La2MgN2(100) slab (space group I4/mmm, no. 139), 9.3 Å film by HSE06 (remark: doubtful: it includes the strain energy of another functional's geometry) -> surface energy 1.15 J/m²
CuIr8(110) slab (space group I4/mmm, no. 139), 22.9 Å film by HSEsol -> density of states within about 0.2 eV of the Fermi level 0.814 states/eV per atom
TiZrO4(100) slab (space group P-421m, no. 113), 7.1 Å film by OFR2 (remark: doubtful: it includes the strain energy of another functional's geometry) -> surface energy 1.14 J/m²
AlGa5Mn6 (space group Cmmm, no. 65) by r²SCAN -> net moment 1.42 μB per atom
CoPdNi2 (space group I-4m2), (100) surface, 8.9 Å film by PBEsol -> density of states within about 0.2 eV of the Fermi level 1.377 states/eV per atom, spin polarisation near the Fermi level -80.89 %, largest spin moment on one atom 2.024 μB
V2ZrHf2Se10 (space group C2/m, no. 12) by LDA -> density of states within about 0.4 eV of the Fermi level 0.519 states/eV per atom, spin polarisation near the Fermi level 66.43 %, largest spin moment on one atom 1.304 μB
InPt5 (space group P-62m, no. 189), Co incorporated on the Pt sublattice (next to 3 In and 9 Pt), 6.67% Co by PBEsol+DMFT -> largest lasting moment of a d shell in the paramagnet 1.808 μB, largest instantaneous moment of a d shell 1.958 μB
Mo2NbSSe5 (space group Cm, no. 8), ultrathin sheet, 2 layers by r²SCAN+rVV10 -> density of states within about 0.2 eV of the Fermi level 0.368 states/eV per atom